Computed values

When ZrHfGe2O8 [I-4m2] (-1.5% equibiaxial strain in (100)) is calculated with r²SCAN, the calculated smallest valence-to-conduction band gap at the same k-point is 5.325 eV.
When WHfLi2O6 [R-3] is calculated with HSE06, the calculated smallest valence-to-conduction band gap at the same k-point is 4.584 eV, the mh* (harmonic average over directions) is 1.760 m0, the polycrystalline shear modulus in the Voigt-Reuss-Hill approximation is 96.71 GPa, the Young's modulus (Voigt–Reuss–Hill average) is 238.2 GPa, the stiffness matrix element C11 is 271.4 GPa and the stiffness matrix element C12 is 51.64 GPa.
We ran HSE06 on Zn3Cd3S2Te4 [Cm] and found that its calculated smallest valence-to-conduction band gap at the same k-point is 1.046 eV.
When RbSc2Cl7 [Cmmm] (+3% biaxial strain in the (001) plane) is calculated with HSE06, the calculated smallest valence-to-conduction band gap at the same k-point is 3.857 eV.
In the lab, Al0.5In0.5P (alloy, F-43m) shows a smallest direct gap of 2.61 eV (film, 6e+17 carriers per cm³, p-type cladding layer in laser structure, photoreflectance). When InAlP2 [P-4m2] (-3% biaxial strain in the (100) plane) is calculated with GW (G₀W₀@HSE06), the calculated smallest valence-to-conduction band gap at the same k-point is 1.940 eV.
We ran HSE12s on CdCu2SiS2Te2 [Fmm2] (external pressure of 2 GPa) and found that its calculated smallest valence-to-conduction band gap at the same k-point is 1.322 eV.
When AlAgSiTe4 [I-4] is calculated with HSE06, the calculated smallest valence-to-conduction band gap at the same k-point is 2.416 eV.
When AlBP2 [P-4m2] (-1% strain applied along the [110] axis) is calculated with LDA (VWN), the calculated smallest valence-to-conduction band gap at the same k-point is 0.633 eV.
When Hf3TeSe5 [P31m] is calculated with vdW-DF3-opt1, the calculated smallest valence-to-conduction band gap at the same k-point is 1.088 eV.
When Ca2STe [R-3m] is calculated with LC-ωPBE, the calculated smallest valence-to-conduction band gap at the same k-point is 7.879 eV.
We ran r²SCAN0+SOC on Cd4PbS4Se [R3m] and found that its calculated smallest valence-to-conduction band gap at the same k-point is 2.559 eV.
When AlCdPSe [R3m] (at the lattice parameters of ZnAlPSe) is calculated with PBEsol, the calculated smallest valence-to-conduction band gap at the same k-point is 1.974 eV.
When RbCs3Cl4 [Cmmm] is calculated with DD-r²SCANH, the calculated smallest valence-to-conduction band gap at the same k-point is 8.404 eV.
We ran DD-PBE0 on ThBaRb2Se4 [P2/m] and found that its calculated smallest valence-to-conduction band gap at the same k-point is 3.295 eV.
When AlGa2NAs2 [I-4m2] (external pressure of 5 GPa) is calculated with WC (remark: doubtful: the gap is so narrow that the bands may be crossed or inverted), the calculated smallest valence-to-conduction band gap at the same k-point is 0.075 eV.
When Al3Ga2As5 [Cm] (-1.6% strain applied along the [100] axis) is calculated with r²SCAN, the calculated smallest valence-to-conduction band gap at the same k-point is 1.827 eV.